DFT results

| Compound | Case | Functional | Remark | Result |
|---|---|---|---|---|
| a-InGaZnO₄ at a low density of 4.75 g/cm³ | hydroxyl's O at interstitial H (charge +1) | r2SCAN | such values missed their lab check; a learned potential made the glass; some sites aren't minima in HSE06; some sites include a lasting rearrangement of the glass | average of abs(C_Q) for oxygen-17 over the 4 sites where it is bound to 1 In, 1 Ga and 1 Zn 5.81 MHz |
| amorphous HfO2 on monolayer MoS2 | O atom (bonded to 3 Hf at 2.07 to 2.24 Å; 0.0 Å from the defect's centre; 1.5 Å into the amorphous HfO2 from the interface) at an O dangling bond (backed by three Hf) (charge -1; 1.5 Å into the amorphous HfO2 from the interface) in a stack | r2SCAN ΔSCF on HSE06+D3(BJ) geometries | atoms' shifts narrowly missed their lab check; one small model of the interface | defect-induced shift in the O 1s binding energy of the same atom -2.44 eV |